At the PBEsol level, a Cd-on-Ga substitution in Na<sub>5</sub>GaGe<sub>2</sub> [P2<sub>1</sub>/m] (substitution level 1/4) shows a near-Fermi-level density of states (DOS, window half-width ≈ 0.4 eV) of 0.324 states/eV per atom. According to PBEsol, a Pt-on-Ti substitution (12-fold site) in Ti<sub>5</sub>Te<sub>4</sub> [I4/m] (substitution level 1/15) has a near-Fermi-level density of states (DOS, window half-width ≈ 0.4 eV) of 0.810 states/eV per atom. According to r2SCAN+SOC, a neutral Mg vacancy defect (next to 2 Cu, 1 Ir, 5 La and 4 Mg) in Mg<sub>4</sub>La<sub>2</sub>IrCu [Amm2] (supercell of 24 atoms) has a near-Fermi-level density of states (DOS, window half-width ≈ 0.4 eV) of 0.607 states/eV per atom. According to r2SCAN, Mo substituting for W in ScWCr4 [F-43m] (12.5% Mo) has a near-Fermi-level density of states (DOS, window half-width ≈ 0.4 eV) of 0.630 states/eV per atom. According to HSE06, a S-on-B substitution (3-fold site) in Ta<sub>3</sub>B<sub>4</sub> [Immm] (substitution level 1/20) has a near-Fermi-level density of states (DOS, window half-width ≈ 0.4 eV) of 0.258 states/eV per atom. At the PBEsol level, Ag<sub>3</sub>SiTe<sub>4</sub> [Pmn2<sub>1</sub>] shows a near-Fermi-level density of states (DOS, window half-width ≈ 0.4 eV) of 0.489 states/eV per atom, a polycrystalline shear modulus in the Voigt-Reuss-Hill approximation of 10.71 GPa, an E<sub>Hill</sub> of 30.00 GPa, a Hill-averaged Poisson ratio of 0.401, a longitudinal sound velocity v<sub>l</sub> (polycrystalline) of 3.257 km/s and a polycrystalline transverse sound velocity of 1.324 km/s. At the r2SCAN level, a neutral Si vacancy (site 1 of 5) in Ge10Si5C [P1] (32-atom cell) shows a near-Fermi-level density of states (DOS, window half-width ≈ 0.4 eV) of 0.099 states/eV per atom. According to optB88-vdW, Pd<sub>2</sub>Cu<sub>13</sub> [P-1] has a near-Fermi-level density of states (DOS, window half-width ≈ 0.4 eV) of 0.300 states/eV per atom. At the optPBE-vdW level, LaFeAl<sub>4</sub> [Pmma] shows a near-Fermi-level density of states (DOS, window half-width ≈ 0.4 eV) of 0.611 states/eV per atom. According to HISS, a neutral Ir interstitial in BaIrPdIn<sub>2</sub> [P4/nmm] (supercell of 30 atoms) has a near-Fermi-level density of states (DOS, window half-width ≈ 0.4 eV) of 0.416 states/eV per atom. According to r2SCAN-L, Pt<sub>2</sub>Pd [I4/mmm] has a near-Fermi-level density of states (DOS, window half-width ≈ 0.4 eV) of 1.570 states/eV per atom. At the PBEsol level, a Cu-on-Ti substitution in TiS [P-6m2] (substitution level 1/18) shows a near-Fermi-level density of states (DOS, window half-width ≈ 0.4 eV) of 0.427 states/eV per atom. According to PBEsol, a Cr-on-vanadium substitution in B2 VRu [Pm-3m] (doped with 25% chromium) has a near-Fermi-level density of states (DOS, window half-width ≈ 0.4 eV) of 1.292 states/eV per atom, a spin polarisation in the vicinity of the Fermi level of 27.37 %, a total spin magnetic moment of the cell of 3.411 μB and a largest on-site spin moment of 2.360 μB. According to PBEsol, Sr<sub>2</sub>Pt<sub>3</sub>Zn<sub>6</sub> [P-62m] has a near-Fermi-level density of states (DOS, window half-width ≈ 0.4 eV) of 0.378 states/eV per atom, a polycrystalline shear modulus in the Voigt-Reuss-Hill approximation of 24.62 GPa, an E<sub>Hill</sub> of 66.28 GPa, a single-crystal elastic constant C11 of 116.7 GPa, a single-crystal elastic constant C12 of 62.18 GPa and a single-crystal elastic constant C13 of 52.91 GPa. According to vdW-DF-cx, a S-on-N substitution (site 3 of 3) in AlB<sub>3</sub>N<sub>3</sub>As [Pm] (substitution level 1/12) has a near-Fermi-level density of states (DOS, window half-width ≈ 0.4 eV) of 0.179 states/eV per atom. According to HISS, a vanadium-on-Mo substitution in Ta<sub>5</sub>Mo [P-3m1] (substitution level 1/6) has a near-Fermi-level density of states (DOS, window half-width ≈ 0.4 eV) of 0.863 states/eV per atom. According to PBEsol, a neutral vanadium-on-Al antisite defect in Zr<sub>2</sub>V<sub>3</sub>Al [R-3m] (supercell of 24 atoms) has a near-Fermi-level density of states (DOS, window half-width ≈ 0.4 eV) of 1.407 states/eV per atom. According to r2SCAN, K3HfTa2O9 [P-3m1] has a near-Fermi-level density of states (DOS, window half-width ≈ 0.4 eV) of 0.400 states/eV per atom. According to PBEsol, a neutral La-on-vanadium antisite defect in LaVO<sub>3</sub> [R-3c] (supercell of 30 atoms) (remark: not the ground state) has a near-Fermi-level density of states (DOS, window half-width ≈ 0.4 eV) of 0.440 states/eV per atom, a spin polarisation in the vicinity of the Fermi level of 74.22 %, a total spin magnetic moment of the cell of 9.947 μB and a largest on-site spin moment of 1.489 μB. At the r2SCAN level, a Mo-on-Ti substitution (site 5 of 5) in HfTi<sub>5</sub>NbN<sub>7</sub> [Imm2] (doped with 20% molybdenum) shows a near-Fermi-level density of states (DOS, window half-width ≈ 0.4 eV) of 0.394 states/eV per atom. At the vdW-DF2 level, Ru substituting for Fe in Fe2CoNi4 [I4/mmm] (25% Ru) shows a near-Fermi-level density of states (DOS, window half-width ≈ 0.4 eV) of 1.433 states/eV per atom, a spin polarisation in the vicinity of the Fermi level of -17.88 %, a total spin magnetic moment of the cell of 12.07 μB and a largest on-site spin moment of 2.269 μB. At the HSE06 level, V<sub>7</sub>SiAl<sub>4</sub>C<sub>4</sub> [C2/m] (two dopants in close proximity) shows a near-Fermi-level density of states (DOS, window half-width ≈ 0.4 eV) of 0.378 states/eV per atom. At the SOGGA level, CuZn<sub>15</sub> [P-6m2] shows a near-Fermi-level density of states (DOS, window half-width ≈ 0.4 eV) of 0.208 states/eV per atom. According to r2SCAN, a neutral Pd vacancy defect (next to 7 Ag, 1 Mg and 4 Pd) in MgPd<sub>6</sub>Ag<sub>5</sub> [C2/m] (supercell of 36 atoms) has a near-Fermi-level density of states (DOS, window half-width ≈ 0.4 eV) of 0.397 states/eV per atom. At the MGGAC level, NiAl<sub>12</sub> [Im-3] shows a near-Fermi-level density of states (DOS, window half-width ≈ 0.4 eV) of 0.364 states/eV per atom. At the rev-vdW-DF2 level, YRh2PdGa4 [R-3m] shows a near-Fermi-level density of states (DOS, window half-width ≈ 0.4 eV) of 0.429 states/eV per atom. At the PBEsol level, a Zr-on-Sc substitution in ScPt<sub>2</sub>Ag [I4/mmm] (substitution level 1/8) shows a near-Fermi-level density of states (DOS, window half-width ≈ 0.4 eV) of 0.361 states/eV per atom. According to PBEsol, a vanadium-on-Ti substitution (site 1 of 3) in Ti<sub>5</sub>Mo<sub>2</sub>C<sub>7</sub> [R-3m] (doped with 6.67% vanadium) has a near-Fermi-level density of states (DOS, window half-width ≈ 0.4 eV) of 0.286 states/eV per atom. According to r2SCAN, a Ni-on-Cu substitution (next to 6 Co and 6 Cu) in Co<sub>3</sub>Cu<sub>4</sub> [R-3m] (doped with 25% nickel) has a near-Fermi-level density of states (DOS, window half-width ≈ 0.4 eV) of 0.726 states/eV per atom, a spin polarisation in the vicinity of the Fermi level of -62.05 %, a total spin magnetic moment of the cell of 6.131 μB and a largest on-site spin moment of 1.946 μB. At the r2SCAN level, MnFe<sub>2</sub>Si [Fm-3m] shows a near-Fermi-level density of states (DOS, window half-width ≈ 0.4 eV) of 0.722 states/eV per atom, a spin polarisation in the vicinity of the Fermi level of 93.95 % and a largest on-site spin moment of 2.828 μB. According to HSE06, Cs2AgPbBr3Cl3 [Fmm2] has a near-Fermi-level density of states (DOS, window half-width ≈ 0.4 eV) of 0.131 states/eV per atom. According to r2SCAN+SOC, a neutral Rh-on-Zn antisite defect in LaRh<sub>2</sub>Zn<sub>3</sub> [P6/mmm] (supercell of 36 atoms) has a near-Fermi-level density of states (DOS, window half-width ≈ 0.4 eV) of 0.530 states/eV per atom.